Simulation summary

SiO₂(101) (α-cristobalite, 4.9 Si–CH₃ nm⁻²), C atom (in C5H8O2; bonded to H and 2 C) of reacted acetylacetone (enol) (turned into C6H11O2 (with CH3 from the slab, on Si)), adsorption density 0.61 nm⁻² by HSE06 ΔSCF on r2SCAN+rVV10 geometries (remark: its lab check passed, but had no case like this; other products may be lower) → binding energy Eb of the carbon 1s level with respect to the vacuum level of the surface without adsorbates (calibrated to one measured line) 288.77 eV
Ru(0001)-(2×2) with 0.25 ML of O in hcp sites, C atom (in C4F5; bonded to F and 2 C, and to Ru of the surface; one of 2 alike) of reacted hexafluorobutadiene (split into F (on Ru) and C4F5 (on O and Ru)), adsorption density 0.99 nm⁻² by r2SCAN ΔSCF on r2SCAN+rVV10 geometries (remark: its lab check passed, but had no case like this; other products may be lower) → C 1s core-level binding energy (CLBE, Fermi-level reference, aligned to one measured peak) 285.34 eV